First-principles data

[DFT-r2SCAN] Ge2 Pt2 Sr3 in Immm, #71: states at the Fermi level per eV per atom of its element (Sr 4d) = 0.59, states at the Fermi level per eV per atom of its element (Pt 5d) = 0.23, states at the Fermi level per eV per atom of its element (Ge 4s) = 0.026, states at the Fermi level per eV per atom of its element (Ge 4p) = 0.77
[DFT-r2SCAN] Al2 Hf1 V1 in P4/mmm, #123: states at the Fermi level per eV per atom of its element (Hf 5d) = 0.41, states at the Fermi level per eV per atom of its element (V 3d) = 0.88, states at the Fermi level per eV per atom of its element (Al 3p) = 0.15
[DFT-r2SCAN] Al2 Ga9 Mg3 in Immm, #71: absorption of a small sphere in water (400 to 700 nm) = 5.5 μm²/μm³, absorption of a small sphere in water (700 to 1350 nm) = 2.3 μm²/μm³
[r2SCAN+rVV10 shifted to the HSE06 gap] Cr2 Pu1 Rb3 Se6 in C2/m, #12: refractive index at long wavelengths = 2.51, electronic permittivity = 6.32, refractive index at 589 nm = 2.91, birefringence at long wavelengths = 0.298, birefringence at 589 nm = 0.639, onset of direct absorption at 1 per μm = 1.85 eV
[DFT-r2SCAN] B1 Hf3 Se3 in P21/m, #11: states at Fermi level with spin-orbit coupling = 0.22 per eV per atom
[r2SCAN+U] Br6 K1 Mg1 U1 in P-31c, #163: electron density of states mass = 6.8 m_e, effective density of conduction states at 300 K = 4.5e+20 per cm³, distance to the next conduction band of its spin = 0.00 eV, distance to the conduction bottom of the other spin = 0.29 eV, hole density of states mass = 35 m_e, effective density of valence states at 300 K = 5.2e+21 per cm³
[DFT-r2SCAN] Co4 Ga5 Ir1 in P4/mmm, #123: sizes of spin moments (with spin-orbit coupling, Co) = 0.75 μB
[DFT-r2SCAN] monoclinic GaAlO3: mean electron effective mass = 0.36 electron masses